Compound, Space group, Case, Method, Remark, Result
"In-Ga-Zn oxide (amorphous, 1:4:1 metal atomic ratio)", -, "O atom (bonded to 1 In, 2 Ga and 1 Zn; 2.61 Å from the defect) at interstitial H (charge -1; as H on metal; nearest metals Zn at 1.8 Å, In at 1.9 Å, Ga at 2.9 Å, Zn at 2.9 Å and In at 3.1 Å)", r2SCAN, "not checked against measurements; a learned potential made the glass; usually not the lowest form at this charge; without the cell's charged background, about 0.2 eV higher per unit of positive charge; with the core hole its sign may differ", initial-state O 1s binding-energy shift (relative to its element's mean in the defect-free film) -0.26 eV; initial-state O 1s binding-energy shift (relative to the same atom without the defect) -0.21 eV
β-Si3N4(0001) with 6.0 NH2 and 6.0 NH per nm², -, "etch step (*N)2(*NH)Si(OCH3) + HCl(g) → (*N)2(*NH)SiCl + CH3OH(g) (HCl replacing OCH3), 1.50 nm² cell", RPBE//r2SCAN+rVV10, r2SCAN+rVV10 missed its lab check on barriers; a higher saddle may lie on the way; a proton is already shared or passed in the adsorbed state; the saddle may be that of another motion, activation barrier (from the adsorbed state) 1.94 eV
unsupported 6-cation-layer Hf0.5Zr0.5O2 (001) slab cleaved from the monoclinic P21/c phase, -, "Hf and Zr in alternate planes, 2×1 cell, bare, doped with 2 In for Hf and 1 O vacancy per 53 Å² cell, dopants in the outermost cation layer at the face with the lower vacuum level before doping", LDA on r2SCAN+rVV10 geometries, the same calculation in r2SCAN+rVV10 missed its lab check, segregation energy from the film's middle (negative if favorable) -0.937 eV per In
amorphous phase of SnO2, -, "reaction Sn-O + HBr → Sn-Br + H-O of one molecule with one Sn-O bond, attack on Sn bonded to 6 O, cleaving one 1.98 Å bond to O that bridges 2 Sn at 125°, site chosen for low product energy", PBE0-D3(BJ) on r2SCAN+rVV10 geometries, the same calculation in r2SCAN+rVV10 missed its lab check on reaction energies; a learned potential made the glass; other bonds change too; the search is unsure in glasses with a metal; the molecule falls apart with no barrier; includes a lasting rearrangement of the glass, "reaction energy (from the free gas and the empty glass, negative if favourable) -0.21 eV"
trinickel silicide, No. 221, "Cu3Au-type (L1_2), tensile loading in the [111] direction, zero transverse and shear stresses", r2SCAN, past the first instability in r2SCAN, strain energy (at 10% tensile strain) 95.0 meV/atom; strain energy (at 12.5% tensile strain) 138.9 meV/atom; strain energy (at 15% tensile strain) 187.1 meV/atom; strain energy (at 17.5% tensile strain) 237.9 meV/atom; strain energy (at 20% tensile strain) 289.7 meV/atom; strain energy (at 22.5% tensile strain) 342.0 meV/atom
reaction Ir(MeCp)(cod)* → Ir(cyclo[CCH2CH2CHCHCH2CH2CH])(MeCp)* + H* on Ir(111) precovered with 5.0 O per nm², -, "1.61 nm² cell, cod: 1,5-cyclooctadiene", optB88-vdW//rev-vdW-DF2, "the same calculation in rev-vdW-DF2 missed its lab check on clean surfaces' barriers; an adsorbate's ring lies on the surface, and has nearly left its metal", reverse activation barrier from the separately adsorbed products 2.47 eV
low-density amorphous form of SiO2, -, "reaction Si-O + NH3 → Si-NH2 + H-O of one molecule with one Si-O bond, at a typical Si–O–Si linkage of 146°, breaking bond 1.61 Å, target Si bonded to 4 O, leaving O to 2 Si", r2SCAN+rVV10, "barely checked against measurements; the glass is a bond-switching model; probably about 0.2 eV too low, to judge by coupled cluster on molecules; the starting state may be no true minimum", activation barrier (from the molecule's lowest state beside the bond) 2.10 eV
amorphous InGaZnO4 with a low mass density of 4.75 g cm⁻³, -, "Ga atom (neighbours O at 1.84, 1.86 and 2.16 Å; nearest metal Zn at 2.99 Å; 2.95 Å from the defect) with the most spin in its sphere at an O vacancy with one H 3.6 Å away (charge 0; as H on metal; the missing O was bonded to 1 In, 2 Ga and 1 Zn; the metals nearest to the vacant site are Ga at 1.8 Å, Zn at 2.7 Å, Ga at 3.0 Å, Ga at 3.4 Å and Ga at 3.7 Å)", LAK on r2SCAN geometries, not checked against measurements; a learned potential made the glass; the isotropic part lacks core polarization; this form is never the stable one in HSE06, isotropic ⁶⁹Ga hyperfine coupling 4351 MHz; principal ⁶⁹Ga hyperfine value (smallest in size) 4275 MHz; principal ⁶⁹Ga hyperfine value (middle in size) 4277 MHz; principal ⁶⁹Ga hyperfine value (largest in size) 4501 MHz
gaseous Si(nBu)F2, -, name: butyldifluorosilicon, binary-encounter-Bethe (BEB) theory on G0W0 levels//ωB97X-D3(BJ), not checked against measurements, total electron-impact ionization cross section at 10 eV 0.106 Å²; total electron-impact ionization cross section at 12 eV 0.295 Å²; total electron-impact ionization cross section at 15 eV 1.45 Å²; total electron-impact ionization cross section at 20 eV 4.69 Å²; total electron-impact ionization cross section at 30 eV 10.0 Å²; total electron-impact ionization cross section at 50 eV 14.7 Å²
"AlN(10-10), with one NH2 on each top Al and one H on each top N", -, "band of the symmetric N-H stretch of hydrogen-bonded NH2 bonded to Al (2 modes per cell) at the reacting site after the step N-H* + N-Hf(NH2)3* → (N)2Hf(NH2)2* + NH3 (earlier: HfCl4 binds at N-H and loses Cl as HCl, then NH3 replaces the grafted group's Cl with NH2, releasing HCl (three times)), 0.9 nm² cell", rev-vdW-DF2, not checked against measurements; the product may have lower forms, "infrared intensity (per cell, field normal to the surface) 16 km/mol"
Cl_O in amorphous In-Ga-Zn-O (In:Ga:Zn = 3:1:1), -, "3-fold O site, pre-defect distances 1.85/1.95 Å to Ga and 2.16 Å to In", r2SCAN, a learned potential made the glass; not checked against measurements; one site in one model, "Fermi level, counted upwards from the conduction band minimum, at which the ion takes two electrons and parts into a neutral O vacancy and a distant ion (charge +1) 1.34 eV"
[NbO(H2PO4)2(OH)(H2O)2] in water, -, "distorted octahedral, singlet, ligand bound by 2 phosphoryl O, protonated at phosphoryl O ×4; ligand, in any protonation state: phosphate", B3LYP-D4/C-PCM with no outer waters, -, shortest bond length from Nb to the ligand's phosphoryl O 2.002 Å; longest bond length from Nb to the ligand's phosphoryl O 2.054 Å; bond length from Nb to oxo 1.723 Å; bond length from Nb to hydroxide 1.922 Å; shortest bond length from Nb to water 2.204 Å; longest bond length from Nb to water 2.442 Å
clean Re(0001), -, "ordered monolayer of the thiol C10H5F17S (R-SH → RS* + ½ H2, R = 1H,1H,2H,2H-perfluorodecyl), packing density 3.81 molecules/nm², 1 per supercell", BEEF-vdW on rev-vdW-DF2 geometries, not checked against measurements, "reaction energy per molecule (from the uncoated surface and the gas, negative if favourable) -2.38 eV; work function of the uncoated surface 5.24 eV"
H_i point defect near the interface of a-Al2O3 on a-Si3N4, -, "amorphous Si3N4 layer, 4.0 Å away from interface 2, bonded to 1 nitrogen atom(s) when the charge is +1 and 1 when it is -1", HSE06, "one site in one model; a metastable level; the H stays a proton, with its electrons on the stack's own atoms; this method missed its lab check; includes rebonding", vertical level above valence band of amorphous Si3N4 (charge 0 to -1) 1.77 eV; relaxation energy after the vertical transition (charge 0 to -1) 1.30 eV; mass-weighted displacement ΔQ between the charge states (0/-1) 6.1 amu^½ Å
N on Si's site with added H near the interface of SiO2 on Si0.75Ge0.25(001) strained to Si, -, 3.8 Å into the Si0.75Ge0.25 from interface 1, HSE06, one site in one model; the passivant doesn't stay bonded at the defect; not checked against measurements, passivation reaction energy (negative if exothermic) exchanging atoms with H2 molecules (Fermi level at mid-gap of Si0.75Ge0.25) -0.70 eV
3C-SiC, F-43m, "Au on Si's site, 3C polytype, charge -2, spin 1/2, about Cs symmetry, nucleus: Si with 4 C at 1.81 to 1.90 Å, 4.99 Å from the atom with the most spin", DD-PBE0 on HSE06 geometries, the isotropic part lacks core polarization, isotropic ²⁹Si hyperfine coupling a -10.7 MHz; axial ²⁹Si hyperfine coupling b (A∥ = a + 2b) -0.79 MHz
amorphous In-Zn oxide (In:Zn = 1:2), -, "Zn atom (bonded to 4 O; 2.69 Å from the defect) at an O vacancy with two H 4.3 Å away (charge 0; as two H on metals; the missing O was bonded to 4 In; the metals nearest to the vacant site are In at 2.2 Å, In at 2.7 Å, In at 2.7 Å, In at 2.9 Å and Zn at 3.0 Å)", r2SCAN, not checked against measurements; a learned potential made the glass; includes a lasting rearrangement of the glass; with the core hole its sign may differ, initial-state Zn 1s binding-energy shift (relative to its element's mean in the defect-free film) 0.33 eV; initial-state Zn 1s binding-energy shift (relative to the same atom without the defect) -0.15 eV
wurtzite ZnO, P63mc, "P on O's site, net spin 0 μB at charge +1 and 1 μB at charge 0", r2SCAN + one-dimensional multiphonon theory with HSE06 coupling, "one charge is never the lowest (negative U); the spin is unsure; a lower electronic state was found; one vibration describes it poorly; other routes probably dominate; such values missed their lab check badly, and real capture can be far faster", direct multiphonon capture cross-section at 300 K (electron capture at charge +1) 2.9e-22 cm²
cobalt, No. 225, "solute element Ag at the (111)-oriented free surface, unreconstructed vicinal (332), close-packed B-type steps (triangular microfacet), terrace width 11.3 Å, one Ag per 7.3 Å of step length, Ag adatom at an hcp terrace site", PBEsol, -, magnetic moment of Ag 0.0 μB
the reaction WH2Cp2(g) + 1/4 CH3CH(CH3)OH(g) → W(s) + 7/2 CH3CCH(g) + 1/4 CO(g), -, -, CCSD(T) with measured sublimation enthalpies, -, reaction enthalpy at 298 K 4.38 eV
wurtzite AlN with Ca on 16.7% of the cation sites and Ti on 16.7% of the cation sites, -, "(0001) film at -2% biaxial strain, one quasi-random Al32Ca8Ti8N48 cell, lowest unconstrained path found for polarization reversal in 48 formula units", r2SCAN+rVV10, -, volume per cation site (at the transition state) 23.09 Å³; c/a ratio (at the transition state) 1.651; calculated band gap (at the transition state) 1.8 eV
amorphous ternary oxide containing indium and gallium in a mole ratio of 2 to 1, -, "O atom (neighbours Ga at 1.85 Å (which has 5 O), Ga at 1.96 Å (5 O), In at 2.08 Å (5 O)), melt-quench model no. 5, without defects, 1 eV smearing, energy calibration from the experimental ZnO peak position", r2SCAN with a full core hole, not checked against measurements; a learned potential made the glass, peak cross-section of the O K-edge absorption (1st of 2 peaks) 1.23 Mb; peak cross-section of the O K-edge absorption (2nd of 2 peaks) 0.66 Mb
rhodium, No. 225, "random distribution of Pt on the Rh sublattice, 25.0 defects per 100 lattice sites, static lattice, directionally averaged", LDA + Kubo-Greenwood on PBEsol geometries, "spin-orbit coupling, which is left out, would probably raise it", residual resistivity 3.8 μΩ cm; residual resistivity per defect concentration 0.15 μΩ cm per % of sites
amorphous ternary oxide containing indium and zinc in a mole ratio of 5 to 1, -, "O atom (neighbours In at 2.08 Å (which has 6 O), In at 2.09 Å (5 O), In at 2.17 Å (5 O); 2.35 Å from the defect) at interstitial H (charge -1; as H on metal; nearest metals Zn at 1.7 Å, In at 1.9 Å, In at 2.3 Å, In at 3.1 Å and In at 3.4 Å)", r2SCAN ΔSCF, "not checked against measurements; a learned potential made the glass; usually not the lowest form at this charge; without the cell's charged background, about 0.2 eV higher per unit of positive charge", core-level O 1s binding-energy shift (relative to its element's mean in the defect-free film) -0.45 eV
the reaction CH2CHCH2* → CH2CHCH* + H* on Ni/Si-terminated NiSi(010) (axes b < a < c), -, -, RPBE//rev-vdW-DF2, -, activation barrier from the adsorbed reactant 0.80 eV
clean Mo(110), -, "band of the antisymmetric C-H stretch of CH3 bonded to In (2 modes per cell) at the reacting site after the step InMe3 → InMe2* + Me*, cell area 1.1 nm²", PBEsol, the product may have lower forms, mean length of the stretching bonds 1.100 Å
Si on Hf's site near the interface of HfO2 on Si(001), -, "2.4 Å into the amorphous HfO2 from interface 2, the lower (001) face of Si against HfO2, at a site bonded to 7 O, Fermi level at the VBM of Si, against Si and hcp Hf", HSE06, one site in one model; a hybrid's energy for a metal is a doubtful reference; not checked against measurements, formation energy (charge 0) 3.19 eV
gaseous La(SiMe3)Cl2, -, name: dichloro(trimethylsilyl)lanthanum, ωB97M-V without VV10//ωB97X-D3(BJ), -, dipole moment 3.26 D
O vacancy near the interface of Hf0.5Zr0.5O2/SiO2 on Si(001), -, 0.1 Å into a-Hf0.5Zr0.5O2 from interface 2 (first SiO2-Hf0.5Zr0.5O2 interface), r2SCAN, one site in one model; the glass itself may hold the carrier; the defect moves or rebonds away from this site; includes a wider rearrangement of the stack; a lower structure may be missing; the same calculation in HSE06 missed its lab check, transition level above valence band of Si (+2/0) 0.75 eV
H2O* dissociation to OH* + H* on CH3/Ru(0001) with 6.9 CH3 species/nm², -, surface cell area 1.02 nm², optB88-vdW//rev-vdW-DF2, not checked against measurements, reaction energy (each species adsorbed separately) -0.27 eV
β-Ga2O3, C2/m, "C on O's site next to a vacancy of O, on the O site with 3 Ga neighbours at a mean 1.91 Å and the O site with 4 Ga neighbours at a mean 2.01 Å, net spin 1 μB at charge +1 and 0 μB at charge 0, in a metastable form at charge +1", r2SCAN, one charge is never the lowest (negative U), mass-weighted displacement ΔQ between the charge states (+1/0) 2.59 amu^½ Å; largest displacement of an atom between the charge states (+1/0) 0.17 Å
"SiH2Cl2 adsorbed on the Cl-precovered (8.5 nm⁻²), Co/Si-terminated CoSi(100) surface", -, surface cell area 1.17 nm², rev-vdW-DF2, "a rough estimate, and no saddle", "energy to press the molecule through the layer, relative to the gas 0.86 eV"